Computed values

Formula  Space group  Case  Theory  Volume [Å³/atom]
spinel magnesium gallate  -  -  GGA-PBEsol  10.5
orthorhombic dicalcium silicide  Pnma  uniaxial strain ε = -3% along [010]  GGA-PBEsol  26.4